* zinc-blende GaAs, Ni_i defect, charge state 0: r2SCAN (remark: such values missed their lab check, which had only other elements; one k-point can split like atoms by about 0.3 eV) mean initial-state Ga 2p binding energy shift of 3 atoms at 2.4 Å from the defect centre, relative to the pristine crystal -0.16 eV, mean initial-state Ga 2p binding energy shift of 3 atoms at 3.6 Å from the defect centre, relative to the pristine crystal -0.05 eV, initial-state Ga 2p BE shift vs. pristine bulk (one atom, 3.8 Å from defect center) 0.02 eV, mean initial-state Ga 2p binding energy shift of 3 atoms at 4.7 Å from the defect centre, relative to the pristine crystal 0.07 eV
* oxygen vacancy (V_O) close to the interface between amorphous ZrO2 and amorphous Al2O3, distance to interface 1 = 0.0 Å, in a-Al2O3, nearest neighbors 2 × Al, 1 × Zr: TASK (remark: one site in one model; one charge is only metastable; the glass itself may hold the carrier; not converged with the cell's size; an unsure charge correction; a lower structure may be missing; the same calculation in HSE06 missed its lab check) (+2/+1) charge transition level above the VBM of amorphous ZrO2 5.01 eV